Computed values

HSE06 hybrid DFT predicts that Na2InGaTe4 [Amm2] has a mean atomic volume of 36.2 Å^3/atom.

rev-vdW-DF2 predicts that LuSe₂ [Pmmn] has a near-Fermi-level density of states (DOS, window half-width ≈ 0.4 eV) of 0.153 states/eV per atom.

DFT (PBEsol) predicts that PtPd2Al [Fmmm] (-2% uniaxial strain along [100]) has a calculated bandgap energy of 0.00 eV.

PET-OMat-S (machine-learned potential) predicts that C₈CoFeLa₆ [P-1] (remark: without LO-TO splitting) has a highest Γ-point phonon frequency of 1410 cm^-1.